Simulation summary

compound & case & theory & remark & result \\
\hline
diamond-structure Ge (Fd-3m) in which Al replaces 1.85% of the atoms (N_Al = 8.1×10²⁰ cm⁻³) & periodic array of neutral dopants, at the undoped r2SCAN lattice, no spin-orbit coupling, conduction band edge taken at L & TASK on r²SCAN geometries & the same calculation in HSE06 missed its lab check; the band edge that is followed isn't the host's outermost in this method & calculated change in the band gap on doping (between the host-like band edges) -0.013 eV \\
a shorted capacitor of wurtzite Al0.67Sc0.33N (0001) between TiN(001) electrodes & 8 cation planes thick, ordered alloy with zigzag chains of the rarer cation, rock-salt TiN strained to fit the film, abrupt single-domain model & PBEsol on r²SCAN+rVV10 geometries & the same calculation in r2SCAN+rVV10 missed its lab check; the electrode is strained by up to 5.6%; a band edge is near the Fermi level in r2SCAN+rVV10, so carriers may spill into the film; includes any change in the interface's bonding & change in the electron barrier on polarization switching (pointing away from the electrode minus toward it) 0.93 eV \\
oxygen-vacancy–hydrogen complex near the interface of an amorphous HfO$_2$ film on amorphous InGaZn$_4$O$_7$ & 0.9 Å into the amorphous InGaZn4O7 from interface 2 & HISS & one site in one model; shallow levels aren't counted; the passivant doesn't stay bonded at the defect; a nearby site is lower; a lower state of another sort isn't counted; includes a wider rearrangement of the stack; its depth differs with its charge & stable charge with the Fermi level at the VBM of amorphous InGaZn4O7 3 e; stable charge with the Fermi level at the CBM of amorphous InGaZn4O7 1 e \\
dissociation step SiCl(a) → Cl(a) + Si(a) on Ni$_2$Si(100) (δ phase, Ni termination, b < a < c) & - & rev-vdW-DF2 & not checked against measurements; the surface itself rearranges & reaction energy (each species adsorbed separately) -0.21 eV \\
H-passivated Si(110) (one H per top Si atom) in which 7.2 H/nm² have been swapped for Br & removal of one surface atom as SiBr4(g), 1.25 nm² cell & HSE06//r²SCAN+rVV10 & not checked against measurements; a rebuilt layer, which a real surface needn't reach; an upper bound & removal energy (at the easiest site found, with any ligands taken from the surface) 4.47 eV \\
borophosphosilicate glass with three B and two P to 14 Si (modelled as Si28B6P4O75) & reaction P-O + H2O → P-OH + H-O of one molecule with one P-O bond, at one 1.57 Å bond picked for a low transition state, with the attacked P bonded to 4 O, and the leaving O to 1 P and 1 Si at an angle of 128° to the bond, before the molecule comes & r²SCAN+rVV10 & the glass is a bond-switching model & Bader charge of the attacked P 3.76 e; Bader charge of the leaving O -1.60 e \\
gas-phase dissociative ionization e⁻ + SbH2Et → SbH2 + C2H5⁺ + 2 e⁻ & - & B2GP-PLYP-D3(BJ)//ωB97X-D3(BJ) & not checked against measurements & thermochemical threshold energy at 0 K 10.30 eV \\
amorphous form of Ga$_2$O$_3$ & Ga atom (bonded to 5 O; to 4 O without the defect; 2.93 Å from the defect) at interstitial H (charge -1; as a hydroxyl; nearest metals Ga at 2.3 Å, Ga at 2.5 Å, Ga at 2.6 Å, Ga at 2.9 Å and Ga at 3.2 Å) & r2SCAN & not checked against measurements; a learned potential made the glass; metals trap two of the electrons, and in HSE06 such forms are almost never as stable as charge +1; includes a lasting rearrangement of the glass; without the cell's charged background, about 0.2 eV higher per unit of positive charge; with the core hole its sign may differ & initial-state Ga 1s binding-energy shift (relative to its element's mean in the defect-free film) -0.38 eV; initial-state Ga 1s binding-energy shift (relative to the same atom without the defect) -0.61 eV \\
gaseous GaH2(NMe2) & name: (dimethylamido)dihydridogallium & PBE0-D3(BJ)//ωB97X-D3(BJ) & not checked against measurements; the ion is at best metastable & adiabatic electron affinity 0.03 eV; anion vertical detachment energy 0.74 eV \\
amorphous InGaZnO$_4$ with a low mass density of 4.75 g cm⁻³ & In atom (bonded to 5 O; 3.77 Å from the defect) at interstitial H (charge -1; as H on metal; nearest metals Zn at 1.6 Å, Zn at 1.7 Å, Ga at 3.7 Å, In at 3.8 Å and Zn at 3.9 Å) & HSE06 on r²SCAN geometries & such values missed their lab check, which had only other elements; a learned potential made the glass; usually not the lowest form at this charge; includes a lasting rearrangement of the glass; the sign means little, as η is near 1 & quadrupole coupling C_Q of ¹¹⁵In -277 MHz \\
the reaction Ni(acac)* → Ni(CH3C(O)CHC(CH2)O)* + H* on Si-terminated NiSi2(111) & acac: acetylacetonate & harmonic transition-state theory on r²SCAN+rVV10//rev-vdW-DF2 & the same calculation in rev-vdW-DF2 missed its lab check on barriers; the barrier may be far too high, as the path may not begin at the reactant's lowest pose & log10 of the forward rate constant in s⁻¹ (200 °C) 1.4; log10 of the forward rate constant in s⁻¹ (300 °C) 3.5; log10 of the forward rate constant in s⁻¹ (400 °C) 4.9; log10 of the backward rate constant in s⁻¹ (300 °C, per site at unit coverages) 2.0 \\
Mo at an Hf site in a-Hf$_{41}$Si$_{11}$N$_{48}$ & mean over sites & PBEsol on r²SCAN geometries & not checked against measurements; a learned potential made the glass; the electronic state varies in some hops; some hops differ from the host atom's; sites were chosen for an easy hop of the host's atom & activation energy of the vacancy hop relative to Hf's own (barrier difference less binding) 0.24 eV \\